{"formula": "zinc-blende AlP", "sg": "F-43m", "case": "Ru on Al's site, charge +1", "xc": "r2SCAN meta-GGA", "d(Ru–P) for the 4 closest P atoms [Å]": 2.29, "stretching force constant between ruthenium and each of its 4 nearest phosphorus atoms [eV/Å²]": 9.5}